DFT results

Calculations on ScSn<sub>2</sub>Ge [#63] with LDA (remark: doubtful: it includes the strain energy of another functional's geometry) yield a mixing energy relative to ScGe<sub>3</sub> and ScSn<sub>3</sub> in the P63/mmc structure of 9.869 meV atom⁻¹.